DFT results

RPBE on r²SCAN geometries predicts that Mg impurity in TaSi₂ (P6₂22, hexagonal) (rich limits set by the pure elements or spontaneous vacancies, ignoring other compounds) (remark: the same calculation in r2SCAN missed its lab check) has an equilibrium activation energy of diffusion by Si vacancies, from its most stable site (Ta-rich) of 1.98 eV and an equilibrium activation energy of diffusion by Si vacancies, from its most stable site (Si-rich) of 2.67 eV. r²SCAN gives dissolved In in TiSi2 (Fddd) (rich limits set by the pure elements or spontaneous vacancies, ignoring other compounds) (remark: this method missed its lab check) an equilibrium activation energy of diffusion by Si vacancies, from its most stable site (Ti-rich) of 2.11 eV and an equilibrium activation energy of diffusion by Si vacancies, from its most stable site (Si-rich) of 2.91 eV. RPBE on r²SCAN geometries gives Mg impurity in NiSi (Pnma, orthorhombic) (rich limits set by the pure elements or spontaneous vacancies, ignoring other compounds) (remark: the same calculation in r2SCAN missed its lab check; this route is in doubt) an equilibrium activation energy of diffusion by Si vacancies, from its most stable site (Ni-rich) of 1.93 eV and an equilibrium activation energy of diffusion by Si vacancies, from its most stable site (Si-rich) of 2.85 eV.